DFT results

amorphous InGaZnO4 of low density (5.24 g/cm³), In atom (neighbours O at 2.10, 2.14, 2.16, 2.21, 2.32 and 2.33 Å; nearest metal In at 3.09 Å; 4.49 Å from the defect) at an O vacancy holding two H (charge +1; as two H on metals; the missing O was bonded to 2 In and 2 Zn; nearest metals In at 2.0 Å, In at 2.2 Å, Zn at 2.2 Å, Zn at 2.3 Å and Ga at 3.4 Å) / r2SCAN meta-GGA (remark: a learned potential made the glass; this method's Ga and In couplings were 30 to 70% too small in two measured radicals; the isotropic part lacks core polarization; this form is never the stable one in HSE06) / isotropic hyperfine interaction with the indium-115 nucleus: -44.5 MHz / weakest principal hyperfine coupling to the indium-115 nucleus: -37.0 MHz / A_mid(¹¹⁵In) (hyperfine principal value of intermediate magnitude): -47.4 MHz / ¹¹⁵In hyperfine interaction along the principal axis of strongest coupling: -49.1 MHz